Relaxed structures from a DFT study of Zr on C's site in C (Fd-3m)

They can include metastable forms and reference structures, such as a clean host or a free molecule. Learned potentials proposed many of the starting structures, and made any amorphous part.

A periodic cell (C255Zr, charge +1, net moment 1 μB), relaxed in r2SCAN:
256
Lattice="-7.1201 7.1201 7.1201 7.1201 -7.1201 7.1201 7.1201 7.1201 -7.1201" pbc="T T T"
C 6.179 6.241 -6.157
C 7.114 5.339 -5.321
C 5.293 7.119 -5.289
C 6.23 4.45 -4.441
C 4.425 6.234 -4.423
C 3.572 3.579 -3.567
C 7.125 3.561 -3.556
C 5.338 5.346 -3.551
C 3.546 7.12 -3.544
C 2.694 2.704 -2.679
C 6.242 2.678 -2.67
C 9.791 2.668 -2.669
C 4.458 4.461 -2.667
C 8.013 4.451 -2.668
C 2.663 6.233 -2.662
C 6.23 6.233 -2.664
C 4.444 8.011 -2.661
C 3.63 1.848 -1.784
C 7.126 1.782 -1.78
C 10.678 1.78 -1.776
C 1.788 3.574 -1.782
C 5.361 3.58 -1.78
C 8.902 3.56 -1.779
C 3.561 5.346 -1.778
C 7.124 5.344 -1.778
C 1.776 7.118 -1.777
C 5.339 7.122 -1.776
C 3.559 8.897 -1.775
C 6.238 0.892 -0.892
C 9.787 0.89 -0.888
C 2.76 0.968 -0.895
C 0.9 2.686 -0.882
C 4.486 2.705 -0.891
C 8.013 2.67 -0.891
C 2.673 4.458 -0.889
C 6.24 4.46 -0.891
C 4.45 6.233 -0.888
C 2.668 8.009 -0.888
C 3.581 0.009 0.001
C 10.67 0.001 0.006
C 1.786 1.8 0.005
C 5.351 1.785 -0.003
C 8.899 1.78 0
C -0.002 3.57 0.006
C 3.566 3.57 -0.002
C 7.123 3.56 -0.003
C 1.778 5.343 -0.001
C 5.341 5.343 -0.002
C 0.002 7.117 -0.002
C 3.559 7.12 0.001
C 1.78 8.895 0.002
C -0.162 0.162 0.269
C 2.682 -0.891 0.905
C 9.784 -0.89 0.892
C 4.459 0.893 0.892
C 8.009 0.883 0.884
C 11.551 0.893 0.906
C -0.894 2.688 0.906
C 2.674 2.679 0.895
C 6.233 2.665 0.883
C 9.787 2.672 0.891
C 8.011 4.448 0.886
C 0.89 4.455 0.892
C 4.447 4.452 0.885
C -0.884 6.23 0.884
C 2.664 6.231 0.885
C 6.229 6.23 0.887
C 0.891 8.008 0.89
C 4.45 8.01 0.89
C -0.893 9.78 0.892
C 2.67 9.786 0.892
C 0.89 11.558 0.905
C 0.879 0.94 0.963
C 3.575 -1.775 1.795
C 7.12 -1.78 1.78
C 10.672 -1.776 1.785
C 1.781 0.006 1.799
C 5.344 -0.004 1.781
C 8.897 -0.002 1.781
C 0.001 1.827 1.831
C 3.558 1.777 1.78
C 7.119 1.764 1.766
C 10.67 1.784 1.788
C 5.332 3.549 1.765
C -1.785 3.57 1.788
C 1.776 3.567 1.785
C 8.897 3.557 1.777
C 0.001 5.343 1.781
C 3.546 5.339 1.768
C 7.116 5.333 1.769
C -1.765 7.121 1.766
C 1.78 7.119 1.78
C 5.337 7.116 1.777
C 0.004 8.896 1.781
C 3.561 8.898 1.782
C -1.778 10.681 1.78
C 1.774 10.665 1.795
C 8.007 2.642 2.646
C 6.217 4.429 2.642
C -2.643 6.232 2.646
C 4.426 6.225 2.648
C 2.671 -2.671 2.674
C 6.23 -2.67 2.671
C 9.789 -2.662 2.667
C 0.888 -0.889 2.68
C 4.457 -0.893 2.678
C 8.008 -0.891 2.67
C -0.901 0.9 2.695
C 2.67 0.89 2.679
C 6.228 0.879 2.665
C 9.784 0.887 2.675
C -2.674 2.674 2.676
C 0.886 2.695 2.698
C 4.443 2.662 2.666
C -0.888 4.456 2.675
C 2.662 4.45 2.667
C 0.891 6.231 2.67
C -0.88 8.011 2.665
C 2.669 8.009 2.671
C -2.663 9.796 2.666
C 0.893 9.782 2.678
C 7.104 3.501 3.508
C 5.286 5.312 3.508
C -3.501 7.135 3.508
C 3.562 -3.562 3.563
C 7.124 -3.556 3.558
C 1.781 -1.781 3.565
C 5.344 -1.781 3.565
C 8.898 -1.777 3.561
C -0.004 0.004 3.57
C 3.559 -0.006 3.564
C 7.118 -0.005 3.56
C -1.787 1.786 3.574
C 1.774 1.782 3.569
C 5.329 1.76 3.552
C 8.896 1.772 3.558
C 3.541 3.548 3.554
C -3.562 3.562 3.565
C -0.001 3.574 3.576
C -1.772 5.344 3.558
C 1.776 5.341 3.561
C 0.005 7.121 3.56
C 3.555 7.116 3.558
C -1.76 8.911 3.552
C 1.781 8.896 3.565
C 8.007 0.883 4.45
C 6.209 2.634 4.438
C 4.415 4.425 4.441
C 7.985 4.374 4.406
C -0.884 6.233 4.45
C 6.157 6.168 4.393
C -4.375 6.255 4.406
C -2.634 8.03 4.438
C 6.233 -4.45 4.452
C 4.451 -2.672 4.451
C 8.011 -2.665 4.45
C 2.668 -0.893 4.452
C 6.23 -0.893 4.452
C 0.886 0.89 4.456
C 4.441 0.877 4.45
C -0.892 2.675 4.459
C 2.658 2.662 4.453
C 9.788 2.664 4.451
C -2.664 4.452 4.451
C 0.887 4.456 4.458
C 2.665 6.229 4.45
C 0.893 8.009 4.452
C 4.449 8.006 4.452
C 6.842 5.003 5.114
C -5.003 7.398 5.114
C 5.34 -3.559 5.344
C 3.56 -1.782 5.341
C 7.12 -1.779 5.341
C 1.775 -0.005 5.342
C 5.338 -0.006 5.34
C -0.002 1.781 5.344
C 3.539 1.759 5.34
C 7.113 1.766 5.337
C 5.272 3.49 5.336
C 8.895 3.541 5.341
C -1.778 3.561 5.345
C 1.774 3.559 5.342
C -3.541 5.344 5.341
C 0.001 5.343 5.344
C 3.546 5.331 5.338
C -1.766 7.126 5.337
C 1.778 7.12 5.341
C 7.14 -5.321 5.352
C 5.32 7.099 5.352
C 4.437 -4.438 6.236
C 2.668 -2.668 6.231
C 6.23 -2.668 6.232
C 0.89 -0.89 6.23
C 4.449 -0.894 6.229
C 8.009 -0.89 6.23
C -0.89 0.889 6.233
C 2.66 0.879 6.229
C 6.227 0.882 6.229
C 4.414 2.633 6.229
C -2.664 2.663 6.234
C 0.886 2.67 6.232
C 8.004 2.658 6.231
C -4.438 4.437 6.239
C 2.662 4.447 6.231
C 6.151 4.36 6.225
C -0.889 4.452 6.232
C -2.658 6.235 6.231
C 0.889 6.231 6.23
C 4.434 6.22 6.238
C 6.196 -6.196 6.281
C 5.31 -5.31 7.136
C 3.553 -3.553 7.122
C 1.779 -1.78 7.118
C 5.34 -1.779 7.12
C 0 -0.001 7.119
C 3.559 -0.004 7.117
C -1.777 1.776 7.121
C 1.777 1.779 7.118
C 5.334 1.768 7.117
C -3.546 3.545 7.118
C 7.11 3.539 7.121
C -0.001 3.561 7.121
C 3.549 3.554 7.118
C -1.775 5.34 7.122
C 1.776 5.342 7.119
C 5.319 5.334 7.125
C 0.002 7.118 7.118
C -5.262 5.262 7.208
C 4.448 -2.667 8.011
C 2.672 -0.891 8.006
C 0.89 0.89 8.007
C 4.455 0.886 8.003
C -0.89 2.669 8.01
C 2.667 2.673 8.005
C -2.666 4.45 8.012
C 4.441 4.446 8.015
C 0.889 4.455 8.005
C -0.888 6.229 8.01
C 3.563 -1.777 8.897
C 1.787 0.003 8.889
C 0.003 1.782 8.897
C 3.57 1.787 8.885
C -1.778 3.559 8.902
C 1.78 3.573 8.888
C 2.671 -2.671 9.791
C 0.894 -0.895 9.776
C -0.89 0.889 9.791
C 2.69 0.902 9.762
C -2.669 2.668 9.792
C 0.894 2.693 9.768
C 1.807 1.833 10.628
C 1.774 -1.775 10.672
C 0.014 -0.015 10.659
C -1.776 1.775 10.686
C 0.951 0.963 11.513
Zr 0.699 -0.7 13.031

A periodic cell (C255Zr), relaxed in r2SCAN:
256
Lattice="-7.1201 7.1201 7.1201 7.1201 -7.1201 7.1201 7.1201 7.1201 -7.1201" pbc="T T T"
C 6.166 6.252 -6.144
C 7.11 5.344 -5.322
C 5.281 7.12 -5.276
C 6.228 4.451 -4.442
C 4.418 6.234 -4.415
C 3.569 3.574 -3.565
C 7.123 3.561 -3.557
C 5.335 5.345 -3.549
C 3.541 7.119 -3.54
C 2.692 2.697 -2.677
C 6.24 2.677 -2.671
C 9.79 2.669 -2.669
C 4.456 4.459 -2.666
C 8.011 4.452 -2.668
C 2.66 6.232 -2.66
C 6.228 6.233 -2.663
C 4.442 8.011 -2.658
C 3.622 1.838 -1.78
C 7.124 1.781 -1.781
C 10.677 1.781 -1.775
C 1.787 3.57 -1.781
C 5.358 3.578 -1.779
C 8.9 3.561 -1.78
C 3.559 5.344 -1.776
C 7.123 5.344 -1.777
C 1.775 7.118 -1.776
C 5.337 7.122 -1.774
C 3.558 8.897 -1.775
C 9.787 0.89 -0.888
C 2.755 0.953 -0.912
C 0.897 2.683 -0.881
C 4.483 2.701 -0.894
C 8.011 2.67 -0.892
C 2.672 4.455 -0.889
C 6.239 4.459 -0.891
C 4.449 6.232 -0.887
C 2.667 8.009 -0.887
C 3.577 0.009 -0.003
C 10.669 0.002 0.008
C 1.781 1.792 0.002
C 5.349 1.784 -0.004
C 8.898 1.779 -0.001
C -0.003 3.57 0.009
C 3.565 3.567 -0.002
C 7.122 3.56 -0.003
C 1.778 5.343 -0.001
C 5.34 5.342 -0.001
C 0.003 7.118 -0.004
C 3.558 7.12 0.002
C 1.779 8.897 0
C -0.212 0.21 0.317
C 2.676 -0.891 0.898
C 9.784 -0.891 0.893
C 4.456 0.89 0.889
C 8.007 0.88 0.882
C 11.542 0.897 0.913
C -0.898 2.697 0.913
C 2.671 2.674 0.893
C 6.232 2.663 0.882
C 9.784 2.673 0.89
C 8.01 4.447 0.885
C 0.89 4.455 0.893
C 4.446 4.45 0.885
C -0.881 6.232 0.882
C 2.665 6.23 0.886
C 6.229 6.229 0.888
C 0.891 8.009 0.889
C 4.45 8.01 0.891
C 2.669 9.788 0.89
C 0.89 11.563 0.898
C 0.867 0.953 0.976
C 3.57 -1.773 1.792
C 7.119 -1.781 1.78
C 10.672 -1.777 1.786
C 1.775 0.009 1.798
C 5.342 -0.004 1.779
C 8.895 -0.003 1.781
C -0.001 1.838 1.844
C 3.557 1.777 1.779
C 7.12 1.76 1.763
C 10.665 1.785 1.791
C 5.334 3.55 1.766
C -1.786 3.574 1.791
C 1.776 3.567 1.786
C 8.896 3.554 1.773
C 0.002 5.344 1.781
C 3.548 5.34 1.77
C 7.117 5.332 1.77
C -1.762 7.119 1.763
C 1.78 7.12 1.78
C 5.338 7.116 1.779
C 0.003 8.897 1.779
C 3.56 8.899 1.782
C -1.778 10.682 1.779
C 1.772 10.669 1.792
C 8.005 2.636 2.639
C 6.222 4.427 2.644
C -2.637 6.234 2.639
C 2.669 -2.67 2.672
C 6.229 -2.671 2.672
C 9.789 -2.665 2.668
C 0.886 -0.887 2.68
C 4.455 -0.893 2.676
C 8.007 -0.893 2.67
C -0.906 0.905 2.704
C 2.668 0.89 2.678
C 6.228 0.879 2.664
C 9.78 0.887 2.677
C -2.676 2.675 2.678
C 0.885 2.701 2.705
C 4.444 2.662 2.665
C -0.888 4.459 2.677
C 2.664 4.45 2.668
C 0.891 6.232 2.67
C 4.429 6.223 2.651
C -0.88 8.011 2.663
C 2.67 8.01 2.672
C -2.663 9.795 2.665
C 0.892 9.784 2.676
C 7.119 3.497 3.503
C 5.296 5.317 3.517
C -3.498 7.12 3.503
C 3.56 -3.561 3.562
C 7.123 -3.558 3.56
C 1.779 -1.78 3.564
C 5.342 -1.781 3.564
C 8.897 -1.779 3.562
C -0.006 0.005 3.573
C 3.558 -0.004 3.563
C 7.117 -0.006 3.559
C -1.789 1.788 3.579
C 1.774 1.784 3.571
C 5.331 1.762 3.553
C 8.894 1.77 3.556
C 3.545 3.55 3.555
C -3.563 3.561 3.564
C 0 3.578 3.58
C -1.771 5.345 3.556
C 1.778 5.342 3.562
C 0.004 7.122 3.559
C 3.557 7.116 3.56
C -1.763 8.908 3.553
C 1.78 8.897 3.564
C 4.442 0.879 4.449
C 8.006 0.883 4.449
C 6.214 2.637 4.436
C 4.422 4.427 4.443
C 7.987 4.364 4.388
C -0.884 6.233 4.449
C 6.172 6.159 4.394
C -4.365 6.252 4.388
C -2.638 8.025 4.436
C 6.233 -4.453 4.455
C 4.45 -2.671 4.451
C 8.01 -2.668 4.451
C 2.667 -0.892 4.452
C 6.23 -0.894 4.451
C 0.886 0.891 4.457
C -0.893 2.677 4.462
C 2.66 2.663 4.454
C 9.788 2.663 4.45
C -2.664 4.451 4.45
C 0.887 4.459 4.46
C 2.666 6.229 4.451
C 0.893 8.009 4.451
C 4.451 8.006 4.455
C 6.909 5.024 5.13
C -5.025 7.33 5.13
C 5.338 -3.558 5.345
C 3.558 -1.781 5.341
C 7.119 -1.78 5.341
C 1.775 -0.004 5.343
C 5.337 -0.006 5.339
C -0.003 1.781 5.346
C 3.541 1.76 5.341
C 7.114 1.768 5.335
C 5.281 3.497 5.34
C 8.895 3.542 5.332
C -1.778 3.561 5.345
C 1.775 3.56 5.344
C -3.544 5.344 5.332
C 0.001 5.344 5.344
C 3.549 5.332 5.339
C -1.769 7.125 5.335
C 1.779 7.12 5.341
C 7.137 -5.323 5.359
C 5.322 7.102 5.359
C 4.429 -4.431 6.238
C 2.665 -2.666 6.23
C 6.229 -2.668 6.232
C 0.888 -0.889 6.231
C 4.449 -0.893 6.228
C 8.008 -0.89 6.23
C -0.89 0.889 6.234
C 2.66 0.88 6.229
C 6.228 0.883 6.227
C 4.418 2.636 6.226
C -2.665 2.664 6.234
C 0.887 2.67 6.233
C 8.006 2.66 6.227
C -4.444 4.443 6.232
C 2.664 4.447 6.231
C 6.166 4.364 6.208
C -0.89 4.452 6.233
C -2.661 6.233 6.227
C 0.889 6.231 6.23
C 4.436 6.222 6.239
C -0.884 8.011 6.227
C 6.172 -6.173 6.302
C 5.296 -5.297 7.143
C 3.548 -3.549 7.121
C 1.778 -1.779 7.118
C 5.34 -1.779 7.119
C -0.001 0 7.12
C 3.559 -0.003 7.117
C -1.778 1.777 7.122
C 1.777 1.779 7.119
C 5.335 1.77 7.116
C -3.55 3.549 7.113
C 7.11 3.542 7.117
C -0.001 3.561 7.122
C 3.552 3.554 7.118
C -1.778 5.34 7.12
C 1.776 5.341 7.119
C 5.327 5.338 7.122
C 0.001 7.116 7.116
C -5.268 5.267 7.194
C 4.446 -2.665 8.01
C 2.672 -0.891 8.005
C 0.89 0.89 8.008
C 4.456 0.887 8.002
C -0.891 2.669 8.011
C 2.668 2.673 8.005
C 6.228 2.663 8.009
C 4.445 4.448 8.013
C -2.67 4.45 8.01
C 0.889 4.454 8.006
C -0.89 6.228 8.009
C 3.565 -1.777 8.893
C 1.787 0.002 8.89
C 0.003 1.781 8.899
C 3.569 1.785 8.887
C -1.78 3.559 8.902
C 1.779 3.571 8.89
C 2.671 -2.672 9.786
C 0.897 -0.898 9.778
C -0.887 0.886 9.793
C 2.692 0.897 9.764
C -2.669 2.668 9.793
C 0.896 2.689 9.771
C 1.802 1.823 10.637
C 1.781 -1.782 10.668
C 0.017 -0.018 10.664
C -1.775 1.774 10.687
C 0.96 0.947 11.514
Zr 0.632 -0.633 13.094

A periodic cell (C255Zr, charge -1, net moment 1 μB), relaxed in r2SCAN:
256
Lattice="-7.1201 7.1201 7.1201 7.1201 -7.1201 7.1201 7.1201 7.1201 -7.1201" pbc="T T T"
C 6.177 6.265 -6.168
C 7.122 5.344 -5.32
C 5.292 7.121 -5.286
C 6.231 4.452 -4.444
C 4.423 6.236 -4.421
C 3.564 3.571 -3.566
C 7.122 3.556 -3.552
C 5.335 5.343 -3.552
C 3.543 7.12 -3.544
C 6.235 2.673 -2.668
C 9.79 2.663 -2.662
C 8.011 4.449 -2.664
C 4.452 4.456 -2.668
C 2.661 6.232 -2.662
C 6.228 6.232 -2.664
C 4.442 8.011 -2.662
C 3.599 1.82 -1.78
C 7.121 1.778 -1.778
C 10.676 1.78 -1.776
C 5.35 3.571 -1.778
C 8.899 3.559 -1.776
C 3.557 5.342 -1.778
C 7.121 5.342 -1.777
C 1.775 7.119 -1.777
C 5.337 7.12 -1.776
C 3.559 8.897 -1.776
C 2.711 0.933 -0.922
C 9.787 0.889 -0.888
C 0.889 2.674 -0.89
C 4.47 2.691 -0.895
C 8.009 2.668 -0.89
C 2.668 4.452 -0.891
C 6.234 4.455 -0.891
C 0.889 6.23 -0.89
C 4.447 6.23 -0.89
C 2.668 8.009 -0.888
C 0.889 9.786 -0.89
C 10.674 0.003 0.004
C 1.77 1.785 -0.003
C 5.342 1.78 -0.004
C 8.897 1.778 -0.001
C -0.004 3.566 0.004
C 3.559 3.563 -0.004
C 7.119 3.559 -0.003
C 1.775 5.341 -0.003
C 5.337 5.34 -0.003
C 0.002 7.119 -0.003
C 3.557 7.118 -0.001
C 1.781 8.895 0.004
C 0.008 10.675 -0.003
C -0.223 0.222 0.237
C 6.231 -0.891 0.891
C 9.787 -0.888 0.891
C 4.449 0.886 0.889
C 8.007 0.882 0.883
C 11.549 0.899 0.903
C -0.9 2.69 0.903
C 2.665 2.67 0.889
C 6.228 2.663 0.882
C 9.783 2.673 0.889
C 4.442 4.449 0.882
C 8.007 4.449 0.885
C 0.887 4.452 0.891
C -0.883 6.232 0.883
C 2.661 6.228 0.883
C 6.228 6.229 0.885
C 0.89 8.008 0.891
C 4.452 8.005 0.889
C -0.887 9.79 0.889
C 2.678 9.77 0.903
C 2.721 -0.925 0.952
C 0.854 0.942 0.952
C 0.924 11.518 0.952
C 3.606 -1.781 1.834
C 7.121 -1.779 1.78
C 10.675 -1.776 1.784
C 1.775 -0.003 1.8
C 5.343 -0.004 1.784
C 8.897 -0.001 1.78
C -0.002 1.827 1.834
C 3.554 1.775 1.778
C 7.119 1.764 1.765
C 10.668 1.785 1.786
C -1.786 3.571 1.786
C 1.774 3.565 1.784
C 5.332 3.553 1.767
C 8.896 3.556 1.772
C 0 5.342 1.78
C 3.543 5.341 1.765
C 7.115 5.336 1.769
C -1.766 7.12 1.765
C 1.778 7.118 1.78
C 5.335 7.117 1.772
C 0.003 8.896 1.784
C 3.564 8.889 1.786
C 1.78 10.633 1.834
C -1.776 10.685 1.778
C 8.003 2.644 2.642
C 6.217 4.438 2.643
C 4.423 6.224 2.642
C 2.681 -2.682 2.698
C 6.236 -2.67 2.675
C 9.789 -2.663 2.665
C 0.889 -0.89 2.685
C 4.475 -0.896 2.699
C 8.009 -0.89 2.67
C -0.903 0.902 2.697
C 2.667 0.888 2.676
C 6.229 0.883 2.665
C 9.782 0.89 2.675
C -2.677 2.676 2.676
C 0.883 2.696 2.699
C 4.443 2.665 2.665
C -0.891 4.457 2.675
C 2.662 4.45 2.665
C 0.889 6.23 2.67
C -0.884 8.01 2.665
C 2.669 8.003 2.675
C -2.666 9.796 2.665
C 0.895 9.764 2.699
C 7.118 3.513 3.507
C 5.292 5.339 3.507
C 3.566 -3.567 3.574
C 7.123 -3.556 3.557
C 1.783 -1.784 3.572
C 5.355 -1.78 3.576
C 8.898 -1.778 3.561
C -0.005 0.004 3.572
C 3.563 -0.003 3.568
C 7.12 -0.002 3.561
C -1.788 1.787 3.574
C 1.776 1.784 3.568
C 5.334 1.769 3.555
C 8.895 1.776 3.557
C -0.001 3.576 3.576
C 3.548 3.555 3.555
C -1.777 5.345 3.557
C 1.777 5.341 3.561
C 0.001 7.119 3.561
C 3.555 7.116 3.557
C -1.77 8.905 3.555
C 1.778 8.884 3.576
C 9.798 -4.43 4.438
C 6.22 2.65 4.438
C 4.429 4.441 4.438
C 7.974 4.398 4.389
C 6.177 6.195 4.389
C -2.651 8.019 4.438
C 6.233 -4.45 4.451
C 4.456 -2.671 4.459
C 8.01 -2.668 4.45
C 2.67 -0.892 4.456
C 6.237 -0.892 4.458
C 0.887 0.891 4.456
C 4.446 0.884 4.452
C 8.007 0.888 4.45
C -0.892 2.677 4.459
C 2.663 2.667 4.452
C 9.785 2.67 4.451
C -2.671 4.454 4.451
C 0.887 4.458 4.458
C -0.889 6.232 4.45
C 2.667 6.229 4.45
C 0.891 8.002 4.458
C 4.449 8.006 4.451
C 6.897 5.118 5.104
C 7.128 -5.335 5.344
C 5.339 -3.557 5.344
C 8.902 -3.555 5.337
C 3.56 -1.78 5.344
C 7.122 -1.779 5.343
C 1.777 -0.002 5.343
C 5.341 -0.002 5.342
C -0.001 1.782 5.344
C 3.548 1.769 5.342
C 7.116 1.775 5.337
C 5.299 3.52 5.34
C -1.778 3.56 5.344
C 1.777 3.562 5.342
C 8.89 3.555 5.344
C -3.556 5.349 5.344
C 0 5.344 5.343
C 3.553 5.338 5.337
C -1.776 7.123 5.337
C 1.778 7.117 5.343
C 5.334 7.111 5.344
C 4.428 -4.429 6.236
C 2.664 -2.665 6.232
C 6.23 -2.668 6.232
C 0.889 -0.89 6.23
C 4.451 -0.89 6.23
C -0.886 0.885 6.232
C 2.664 0.885 6.229
C 6.23 0.888 6.229
C -2.651 2.649 6.236
C 4.428 2.649 6.225
C 0.889 2.672 6.23
C 6.187 4.408 6.198
C -0.89 4.451 6.232
C 2.667 4.451 6.229
Zr -6.231 6.23 6.23
C -2.668 6.23 6.23
C 0.889 6.23 6.23
C 4.445 6.23 6.23
C -0.89 8.009 6.229
C 6.187 -6.188 6.263
C -4.409 4.408 6.263
C 5.299 -5.3 7.121
C 3.548 -3.549 7.119
C 1.777 -1.778 7.117
C 5.341 -1.778 7.119
C 0.001 -0.002 7.117
C 3.56 0 7.117
C -1.77 1.769 7.119
C 1.779 1.782 7.117
C 5.339 1.777 7.116
C -3.521 3.52 7.121
C 0.001 3.562 7.119
C 3.556 3.56 7.116
C -1.776 5.338 7.124
C 1.778 5.344 7.117
C 5.334 5.349 7.117
C -3.556 7.111 7.117
C 0 7.117 7.117
C -5.119 5.118 7.357
C 4.446 -2.664 8.009
C 2.67 -0.888 8.005
C 0.89 0.891 8.005
C 4.456 0.891 8.002
C -0.886 2.667 8.009
C 2.67 2.677 8.002
C -2.651 4.441 8.023
C 0.891 4.458 8.003
C 4.449 4.454 8.009
C 3.563 -1.777 8.892
C 1.783 0.004 8.889
C 0.002 1.784 8.892
C 3.566 1.787 8.887
C -1.77 3.555 8.906
C 1.778 3.576 8.885
C 2.667 -2.668 9.784
C 0.889 -0.89 9.776
C 4.475 -0.884 9.762
C -0.889 0.888 9.784
C 2.681 0.902 9.763
C -2.666 2.665 9.796
C 0.895 2.696 9.762
C 3.606 0.001 10.627
C 1.78 1.827 10.627
C 3.554 -3.555 10.683
C 1.775 -1.777 10.661
C 0.002 -0.003 10.661
C -1.776 1.775 10.683
C 2.721 -0.855 11.509
C 0.924 0.942 11.509
C 2.001 0.222 12.224
